First-principles data

orthorhombic TiSi (Pnma), added Ti atom, occupying a Si site after displacing its Si atom by PBEsol + dilute-defect thermodynamics (remark: not checked against measurements; it's magnetic in only some functionals) -> low-temperature effective formation energy at exact stoichiometry 5.82 eV
cubic Ni<sub>3</sub>Si (Pm-3m), added Si atom, occupying a Ni site after displacing its Ni atom by r2SCAN + dilute-defect thermodynamics (remark: not checked against measurements; may not be converged with the cell's size) -> low-temperature effective formation energy at exact stoichiometry 4.42 eV
cubic Al<sub>2</sub>Y (Fd-3m), added Y atom, occupying an Al site after displacing its Al atom by PBEsol + dilute-defect thermodynamics (remark: not checked against measurements) -> low-temperature effective formation energy at exact stoichiometry 4.83 eV
cubic NiSi<sub>2</sub> (Fm-3m), added Si atom, occupying a Ni site after displacing its Ni atom by PBEsol + dilute-defect thermodynamics (remark: not checked against measurements; the real crystal may never be dilute in its defects) -> low-temperature effective formation energy at exact stoichiometry 3.77 eV